compound	symmetry	system	theory	remark	result
Ni5Ir	C2/m	(100) surface	r²SCAN	-	E_surf 2.30 J/m²
Fe2Al3	I4/mmm	(001) surface	r²SCAN	-	vacuum work function 3.28 eV
Ge3Te4	P-3m1, #164	-	r²SCAN+rVV10	-	calculated density 6.03 g/cm^3; formation energy with respect to competing phases 48 meV/atom; cohesive energy (E_coh) 3.18 eV/atom; Fermi-level density of states 0.56 per eV per atom
LiGa2V3O8	R-3m	-	HSE	-	max. atomic moment 1.51 μB; saturation magnetic polarisation Js 0.00 T; E(lowest non-FM order) − E(FM) -74 meV per magnetic atom
SrZrSi2O7	P21/c, #14	(100) face	r²SCAN	-	valence band maximum below the vacuum level 6.77 eV
Sc2Ti2O7	Fd-3m, #227	(100) face	r²SCAN	perhaps lowered by a distortion	E_surf 1.25 J/m²
Li2Cu2ZrSe4	I-42m, #121	-	r²SCAN	-	calculated density 4.43 g/cm^3; formation energy with respect to competing phases 85 meV/atom; cohesive energy (E_coh) 3.97 eV/atom
Zr3V4Fe2	P-1, #2	-	GGA-PBEsol	-	calculated density 7.19 g/cm^3; formation energy with respect to competing phases 1 meV/atom; Fermi-level density of states 0.91 per eV per atom
CoNb4S8	P63/mmc, #194	-	r²SCAN+rVV10	-	computed Eg 0.00 eV
CuInTeS	I212121, #24	-	r²SCAN+rVV10	the crystal is unstable	energy release (−ΔE) on reactive uptake of O2 5.28 eV per molecule
Cs2Zn3SiP4	C222	(010) surface	r²SCAN	may be polar	E_surf 0.90 J/m²
Ca3Hf2O7	Cmcm, #63	gap: G0W0	the Bethe-Salpeter equation (on r²SCAN's bands)	-	Bethe-Salpeter binding energy Eb of the first singlet exciton 0.476 eV; energy difference ΔE between the first non-dark singlet state and the lowest singlet state 0.000 meV